{"compound": "Ti2In3", "space_group": "P4/m", "method": "hybrid DFT (HSE06)", "density of states within about 0.2 eV of the Fermi level [states/eV per atom]": 0.445}
{"compound": "Fe5 Sn1", "space_group": "P-3m1", "system": "(10-10) facet, 3.5 Å thick film", "method": "DFT (LDA)", "density of states within about 0.2 eV of the Fermi level [states/eV per atom]": 0.972, "largest spin moment on one atom [μB]": 2.727}
{"compound": "Al6 Fe1 Ga2", "space_group": "P-62m", "system": "(10-10) facet, 18.2 Å thick film", "method": "MS-B86bl", "density of states within about 0.2 eV of the Fermi level [states/eV per atom]": 0.305, "spin polarisation near the Fermi level [%]": 7.05, "largest spin moment on one atom [μB]": 1.006}
{"compound": "eta-Ti3N2", "space_group": "R-3m", "system": "(11-20) surface, 4.5 Å film", "method": "DFT (r2SCAN)", "density of states within about 0.2 eV of the Fermi level [states/eV per atom]": 0.540}
{"compound": "Ag1 Zn4", "space_group": "Immm", "system": "(001) facet, 6.8 Å thick film", "method": "DFT-PBEsol", "density of states within about 0.2 eV of the Fermi level [states/eV per atom]": 0.342}
{"compound": "LaCuGe2", "space_group": "Cmcm", "system": "(001) surface, 8.4 Å film", "method": "DFT (r2SCAN)", "density of states within about 0.2 eV of the Fermi level [states/eV per atom]": 0.427}
{"compound": "SnGe3", "space_group": "R-3", "method": "GAM", "density of states within about 0.2 eV of the Fermi level [states/eV per atom]": 0.207}
{"compound": "Au1 Cu1 In1 Y1", "space_group": "F-43m", "method": "DFT (r2SCAN)", "density of states within about 0.2 eV of the Fermi level [states/eV per atom]": 0.358, "mean Fermi velocity [10⁵ m/s]": 7.516}